Simulation summary

SCAN run on SnCd2SiAs4 (Fmm2, no. 42) (remark: doubtful: it includes the strain energy of another functional's geometry) finished: energy relative to the ordered I-4 structure = 45.98 meV/atom
HSEsol run on SnZnBeGeP4 (Ama2, no. 40) (remark: doubtful: it includes the strain energy of another functional's geometry) finished: energy relative to the ordered I-4 structure = 31.29 meV/atom
r2SCAN+D3(BJ) run on BeCu2GeS4 (Ama2) (remark: doubtful: it includes the strain energy of another functional's geometry) finished: energy relative to the ordered I-4 structure = 33.01 meV/atom
MS1 run on MgAg2GeSe4 (P1) (remark: doubtful: it includes the strain energy of another functional's geometry) finished: energy relative to the ordered I-4 structure = 16.64 meV/atom
PET-OMat-S (machine-learned potential) run on InCu2BSe4 (Fmm2, no. 42) finished: energy relative to the ordered I-4 structure = -10.33 meV/atom
PBEsol run on In2AgLiSe4 (Fmm2, no. 42) finished: energy relative to the ordered I-4 structure = 6.920 meV/atom
WC run on CuAg2NTe4 (P-421m, no. 113) (remark: doubtful: it includes the strain energy of another functional's geometry) finished: energy relative to the ordered I-4 structure = 4.653 meV/atom
r²SCAN run on Li2ZnGeS4 (Aem2) (remark: doubtful: it includes the strain energy of another functional's geometry) finished: energy relative to the ordered I-4 structure = 9.810 meV/atom
HSE06 run on GaTlLi2Se4 (Fmm2, no. 42) (remark: doubtful: it includes the strain energy of another functional's geometry) finished: energy relative to the ordered I-4 structure = 13.33 meV/atom
Stillinger-Weber (force field) run on CdHgZn2S4 (Fmm2) finished: energy relative to the ordered I-4 structure = 5.798 meV/atom
LDA run on SnZnCuAgSe4 (P1, no. 1) (remark: doubtful: it includes the strain energy of another functional's geometry) finished: energy relative to the ordered I-4 structure = -4.175 meV/atom
Stillinger-Weber (force field) run on Zn4SeSTe2 (Fmm2, no. 42) finished: energy relative to the ordered I-4 structure = 10.61 meV/atom
LDA run on ZnMgHg2Se4 (Aem2, no. 39) (remark: doubtful: it includes the strain energy of another functional's geometry) finished: energy relative to the ordered I-4 structure = -1.796 meV/atom
PBEsol run on GaHg2CuS4 (Aem2, no. 39) finished: energy relative to the ordered I-4 structure = 7.860 meV/atom
SCAN+rVV10 run on InLi2BS4 (Fmm2, no. 42) (remark: doubtful: it includes the strain energy of another functional's geometry) finished: energy relative to the ordered I-4 structure = 19.64 meV/atom
r2SCAN+D4 run on HgZn2MgSe4 (Aem2, no. 39) (remark: doubtful: it includes the strain energy of another functional's geometry) finished: energy relative to the ordered I-4 structure = 0.381 meV/atom
PBEsol run on Zn2SnCdTe4 (Fmm2, no. 42) finished: energy relative to the ordered I-4 structure = 13.37 meV/atom
PBEsol+D3(BJ) run on Ag2BeGeSe4 (Aem2, no. 39) (remark: doubtful: it includes the strain energy of another functional's geometry) finished: energy relative to the ordered I-4 structure = 72.97 meV/atom
mBEEF run on RuFeLaBaO6 (P-421m, no. 113) (remark: doubtful: it includes the strain energy of another functional's geometry) finished: energy relative to the ordered I-4 structure = 23.66 meV/atom
HSE06 run on HgMgSi2As4 (Ama2, no. 40) (remark: doubtful: it includes the strain energy of another functional's geometry) finished: energy relative to the ordered I-4 structure = 96.78 meV/atom
PBEsol+D3(BJ) run on MgBeSnPbAs4 (C2), C2 order (remark: doubtful: it includes the strain energy of another functional's geometry) finished: energy relative to the ordered I-4 structure = -5.231 meV/atom
r²SCAN run on Ga2AgCuSe4 (P1, no. 1) finished: energy relative to the ordered I-4 structure = 57.24 meV/atom
PBEsol run on ScAg2GaS4 (P1) finished: energy relative to the ordered I-4 structure = -0.492 meV/atom
LDA run on AlGa2InSb4 (Fmm2, no. 42) finished: energy relative to the ordered I-4 structure = 2.294 meV/atom